Computed values

diffusion of the interstitial O along the coincidence interface of tetragonal MoSi2(110) with N-terminated wurtzite AlN(000-1) (matched at 4:9 surface cells, rotated by 0.1°, AlN strained by -2.8% and -3.1%) was studied in GGA-PBEsol (remark: the same calculation in r2SCAN missed its lab check; an idealized interface), where its Em along [-111] equals 1.18 eV, its in-plane hopping barrier perpendicular to [-111] equals 1.18 eV, its minimum migration barrier over directions, relative to the bulk value equals 0.31 eV and its migration barrier in the easiest direction minus the bulk's, plus the segregation energy equals -3.80 eV.